Calculations on C12H10BrN3O2S (P-1) with HSE06 hybrid DFT yield a calculated smallest valence-to-conduction band separation at the same k-point of 2.76 eV and a calculated band-gap energy (incl. SOC) of 2.64 eV.
With r2SCAN meta-GGA, we obtain for P1 Sc1 Ti1 (P4/nmm) an E_form of -1.24 eV atom⁻¹.
With r2SCAN meta-GGA, we obtain for Eu1 N10 Si7 (Pc) a magnetization M of 0.39 μB/atom.
Calculations on Sc3O3N (P21/m) with r2SCAN meta-GGA yield a hole effective mass at 5 degrees from the crystallographic c direction of 0.66 mₑ, a b-axis hole mass m_h,b of 2.6 mₑ and a hole effective mass at 5° from the normal to the bc plane of 9.7 mₑ.
Calculations on Co3Ni2Pt4 (C2/m) with r2SCAN meta-GGA yield a ρλ along the worst axis of 12.2 ×10⁻¹⁶ Ω m² and a degree of spin polarization of the current of 55 %.
Calculations on O12 Rb1 Se2 V3 (P6₃) with r2SCAN meta-GGA yield a m_n* parallel to the (001) plane of 7.7 mₑ and an effective electron mass in the c direction of 25 mₑ.
With r²SCAN+rVV10, we obtain for Cs3Ac2NpTe6 (C2/m) a cell volume per atom of 44.1 Å³ per atom.
With r²SCAN+rVV10, we obtain for LaGaBi2 (P6/mmm) a spectral position of the reflectivity minimum of 490 nm and a dip reflectance of 47 %.
With r2SCAN meta-GGA, we obtain for Ba1 F6 Rh1 (R3̄m) an average Bader charge of Ba of 1.79 e, an average Bader charge of Rh of 2.02 e and an average Bader charge of F of -0.63 e.
Calculations on Ag1 Al1 Se2 (P4̄m2) with r²SCAN+rVV10 yield an energy separation ΔE to the next valence band of 0.00 eV.
Calculations on FeCo4Ni8 (C2/m) with r2SCAN meta-GGA yield an average QTAIM atomic volume of Fe of 10.1 Å^3, an average QTAIM atomic volume of Co of 10.5 Å^3 and an average QTAIM atomic volume of Ni of 10.8 Å^3.
Calculations on Ag1 Al1 Ge1 Te4 (I4̄) with HSE06 hybrid DFT yield a calculated band gap E_g of 1.12 eV.